Simulation summary

At the r2SCAN ΔSCF on HSE06 geometries level, an O atom (bonded to 1 H at 0.98 Å, 1 Si at 1.66 Å and 1 Hf at 2.35 Å; bonded to the added H; 0.7 Å into the amorphous SiO2 from the interface) at interstitial H (charge +1; 0.9 Å into the amorphous SiO2 from the interface) in a stack of a-HfO2 on a-SiO2 (remark: atoms' shifts narrowly missed their lab check; one small model of the interface) shows a ΔBE (O 1s, same atom, with defect minus without) of 2.97 eV.

At the HSE06 hybrid DFT level, a carbon–aluminum defect pair (C_Si–Al_Si) in 4H-SiC (energetically preferred configuration in each charge state) (remark: not checked against measurements) shows a hydrostatic strain-induced shift in formation energy for charge state q = 0 at ΔV/V = -1.5% of -141 meV, a hydrostatic strain-induced shift in formation energy for charge state q = 0 at ΔV/V = +1.5% of 134 meV, a ΔE_form (-2% biaxial strain, (001) plane, q = 0) of -401 meV, a ΔE_form (+2% biaxial strain, (001) plane, q = 0) of 298 meV, a change in defect formation energy at -1% strain under uniaxial stress along [100] for charge state 0, most favorable orientation of -114 meV and a change in defect formation energy at +1% strain under uniaxial stress along [100] for charge state 0, most favorable orientation of 49 meV.